Calculated properties

In-Ga-Zn oxide (amorphous, 1:3:2 metal atomic ratio), Zn atom (neighbours O at 2.02, 2.07, 2.08, 2.13, 2.19 and 2.33 Å; nearest metal Ga at 2.87 Å), melt-quench model no. 2, without defects; HSE06 ΔSCF on r2SCAN geometries (remark: not checked against measurements; a learned potential made the glass); XPS chemical shift ΔE_b of the Zn 2p level relative to its mean in the defect-free film -0.47 eV
bare (10-10) face of hexagonal wurtzite ZnO, reaction Zn* + 2 CH3COOH(g) → Zn vacancy holding 2 H + Zn(CH3COO)2(g) at a top Zn atom (originally bonded to 3 O), periodic surface cell, 1.34 nm² in area; rev-vdW-DF2//r2SCAN+rVV10 (remark: r2SCAN+rVV10 missed its lab check on which materials etch); overall reaction energy per atom removed -0.40 eV